Calculated properties

r2SCAN+rVV10 run on Pca21-phase Hf0.5Zr0.5O2 doped with 3.12% La and 3.12% Gd (cation-site basis) and containing 1.56% compensating O vacancies (O-site basis), zero stress, one Hf15Zr15LaGdO63 SQS supercell, coherent switching, oxygen moving across the cation planes, Pbcm pathway (remark: 4f levels left out) finished: volume per cation site (TS) = 33.28 Å³, calculated band gap E_g (at the transition state) = 3.89 eV
r2SCAN+rVV10 run on polar o-ZrO2 co-doped on the cation sublattice with Ca (6.25%) and Mo (6.25%), zero stress, single Zr28Ca2Mo2O64 SQS cell, homogeneous polarization switching with polar and spacer layers interchanged finished: volume per cation site (TS) = 34.30 Å³, calculated band gap E_g (at the transition state) = 2.31 eV
r2SCAN+rVV10 run on antipolar orthorhombic (Pbca) Hf0.5Zr0.5O2 with Sr on 6.25% of the cation sites and Ta on 12.5% of the cation sites, stress-free, one quasi-random Hf13Zr13Ta4Sr2O64 cell finished: volume per cation site = 33.55 Å³
r2SCAN+rVV10 run on neodymium-doped HfO2 in the polar Pca2_1 phase, Nd on 6.25% of cation sites with compensating V_O on 1.56% of O sites, (001) epitaxial film, 0% biaxial strain, alloy modeled by one Hf30Nd2O63 SQS, polarization reversal of 32 formula units along the lowest path found without constraints (remark: 4f levels left out) finished: volume per cation site (TS) = 34.07 Å³, calculated band gap E_g (at the transition state) = 3.98 eV
r2SCAN+rVV10 run on antipolar orthorhombic (Pbca) Hf0.5Zr0.5O2 with La on 6.25% of the cation sites, compensating vacancies on 1.56% of the O sites and uncompensated vacancies on 1.56% of the O sites, stress-free, one quasi-random Hf15Zr15La2O62 cell finished: volume per cation site = 33.80 Å³
r2SCAN+rVV10 run on Mg+Si co-substituted rocksalt Al0.75Sc0.25N (cation-site fractions: 2.08% Mg, 2.08% Si), 0 GPa, Al34Sc12SiMgN48 quasirandom supercell, single configuration finished: volume per cation site = 18.14 Å³
r2SCAN+rVV10 run on Pca2₁ ZrO2, (101) thin film, +1% epitaxial strain, lowest unconstrained path found for ferroelectric switching of 32 f.u. finished: volume per cation site (TS) = 34.16 Å³, calculated band gap E_g (at the transition state) = 4.64 eV
r2SCAN+rVV10 run on wurtzite-type AlN with beryllium substituted on 8.33% and silicon on 8.33% of the cation sites, no applied stress, one quasirandom Al40Be4Si4N48 supercell, lowest-energy route found for polarity inversion of 48 f.u., path unconstrained finished: volume per cation site (TS) = 20.50 Å³, transition-state c/a ratio = 1.623, calculated band gap E_g (at the transition state) = 4.19 eV
r2SCAN+rVV10 run on polar orthorhombic HfO2 (space group Pca2_1) with 12.5% of the cations replaced by Gd and 6.25% of the anions replaced by F, 0 GPa, Hf28Gd4O60F4 quasirandom supercell, single configuration finished: volume per cation site = 34.17 Å³, average anion off-centering along the polar direction, relative to the fluorite sites = 0.280 Å
r2SCAN+rVV10 run on layered hexagonal Al0.75Sc0.25N, held flat, with Hf substituted on 6.25% of cation sites and 2.08% of cation sites left vacant for charge compensation, epitaxially strained to the (0001) plane of the wurtzite phase at +2% biaxial strain, single Al32Sc12Hf3N48 SQS finished: volume per cation site = 21.25 Å³, unit-cell c/a ratio = 1.318, (σ_xx + σ_yy)/2 with z along the plane normal, tensile positive = -10.7 GPa
r2SCAN+rVV10 run on zb-GaN:Li,Hf with Li on 2.08% and Hf on 4.17% of cation sites, 0 GPa, Ga45Hf2LiN48 quasirandom supercell, single configuration finished: volume per cation site = 22.93 Å³
r2SCAN+rVV10 run on barium-doped Hf0.25Zr0.75O2 in the polar Pca2_1 phase, Ba on 3.12% of cation sites with compensating V_O on 1.56% of O sites, no applied stress, one quasirandom Zr24Hf7BaO63 supercell, lowest-energy route found for polarity inversion of 32 f.u., path unconstrained finished: volume per cation site (TS) = 33.76 Å³, calculated band gap E_g (at the transition state) = 4.20 eV